Computed values

crystal  case  functional  remark  standard-state Gibbs free energy change (25 °C) [kJ/mol]
aqueous conversion of [RuO2(C4H4O6)(H2O)] (trigonal bipyramidal, triplet, ligand bound by 1 alcohol O and 1 carboxyl O, protonated at alcohol O and carboxyl O) to [RuO(C4H4O6)(OH)2] (square pyramidal, singlet, ligand bound by 2 alcohol O, protonated at carboxyl O ×2)  balanced by liquid water; ligand, in any protonation state: L-tartrate  ωB97M-V/SMD//B3LYP-D4 with 12 explicit outer waters and a learned potential's vibrations  not checked against measurements; unsure by about 10 kJ/mol  0.0
aqueous conversion of [Fe(C3H3O4)(H2O)5]⁺ (octahedral, quintet, ligand bound by 1 carboxyl O, protonated at carboxyl O) to [Fe(C3H3O4)(H2O)4]⁺ (octahedral, quintet, ligand bound by 2 carboxyl O, protonated at carboxyl O)  balanced by liquid water; ligand, in any protonation state: malonate  PBE0-D3(BJ)/SMD//B3LYP-D4 with no outer waters  not checked against measurements  -3.9
aqueous conversion of [MoO(C3H2O4)(H2O)3] (distorted octahedral, singlet, ligand bound by 2 carboxyl O) to [Mo(C3H2O4)(OH)2(H2O)2] (octahedral, triplet, ligand bound by 2 carboxyl O)  balanced by liquid water; ligand, in any protonation state: malonate  LC-ωPBE-D3(BJ)/SMD//B3LYP-D4 with no outer waters  not checked against measurements  -11.0
the aqueous conversion of [Ce(C2F3O2)(H2O)8]²⁺ (tricapped trigonal prismatic, doublet, ligand bound by 1 carboxyl O) to [Ce(C2F3O2)(H2O)7]²⁺ (dodecahedral, doublet, ligand bound by 1 carboxyl O)  balanced by liquid water; ligand, in any protonation state: trifluoroacetate  r2SCAN-D4/SMD//B3LYP-D4 with no outer waters  not checked against measurements; Ce's f orbital was held fixed, which can move it by several kJ/mol  0.1
aqueous conversion of [TiCl(OH)3(H2O)2]⁻ (distorted octahedral, doublet) to [TiCl(OH)3]⁻ (tetrahedral, doublet)  balanced with H2O(l)  LC-ωPBE-D3(BJ)/SMD//B3LYP-D4 with no outer waters  not checked against measurements  -8.8
aqueous conversion of [NbO(H3SiO4)2(OH)(H2O)2] (distorted octahedral, singlet, ligand bound by 2 O, protonated at O ×6) to [NbO(H3SiO4)2(OH)(H2O)] (square pyramidal, singlet, ligand bound by 2 O, protonated at O ×6)  balanced by liquid water; ligand, in any protonation state: silicate  r2SCAN-D4/SMD//B3LYP-D4 with no outer waters  not checked against measurements  7.7
aqueous conversion of [Ge(C7H4O3)(OH)3]⁻ (trigonal bipyramidal, singlet, ligand bound by 1 carboxyl O and 1 phenolic O) to [Ge(C7H5O3)(OH)4]⁻ (trigonal bipyramidal, singlet, ligand bound by 1 carboxyl O, protonated at phenolic O)  balanced by liquid water; ligand, in any protonation state: salicylate  ωB97M-V/SMD//B3LYP-D4 with 12 explicit outer waters and a learned potential's vibrations  not checked against measurements; unsure by about 10 kJ/mol  13.0
the aqueous conversion of [Cu(C8H4O4)(H2O)5] (octahedral, doublet, ligand bound by 1 carboxyl O) to [Cu(C8H4O4)(H2O)3] (square pyramidal, doublet, ligand bound by 2 carboxyl O)  balanced by liquid water; ligand, in any protonation state: phthalate  LC-ωPBE-D3(BJ)/SMD//B3LYP-D4 with no outer waters  not checked against measurements  -28.3
aqueous conversion of [Ba(NH3)(H2O)8]²⁺ (capped square antiprismatic, singlet) to [Ba(NH3)(H2O)7]²⁺ (dodecahedral, singlet)  balanced with H2O(l)  ωB97M-V/SMD//B3LYP-D4 with 12 explicit outer waters and a learned potential's vibrations  not checked against measurements; unsure by about 10 kJ/mol  17.0
aqueous conversion of [Hg(C2H7NO)2]²⁺ (roughly seesaw, singlet, ligand bound by 2 alcohol OH and 2 amine N, protonated at coordinated alcohol O ×2) to [Hg(C2H7NO)2(H2O)2]²⁺ (seesaw, singlet, ligand bound by 2 amine N, protonated at alcohol O ×2)  balanced by liquid water; ligand, in any protonation state: ethanolamine  LC-ωPBE-D3(BJ)/SMD//B3LYP-D4 with no outer waters  not checked against measurements  33.6
aqueous conversion of [Ti(H2PO4)2(OH)3(H2O)]⁻ (octahedral, singlet, ligand bound by 2 phosphoryl O, protonated at phosphoryl O ×4) to [Ti(HPO4)2(OH)(H2O)2]⁻ (octahedral, singlet, ligand bound by 3 phosphoryl O, protonated at phosphoryl O ×2)  balanced by liquid water; ligand, in any protonation state: phosphate  ωB97M-V/SMD//B3LYP-D4 with no outer waters  not checked against measurements  3.9
aqueous conversion of [Al(C2H4NO2)(H2O)4]²⁺ (octahedral, singlet, ligand bound by 1 amine N and 1 carboxyl O) to [Al(C2H5NO2)(OH)(H2O)4]²⁺ (octahedral, singlet, ligand bound by 1 carboxyl O, protonated at amine N)  balanced by liquid water; ligand, in any protonation state: glycinate  r2SCAN-D4/SMD//B3LYP-D4 with no outer waters  not checked against measurements  -6.5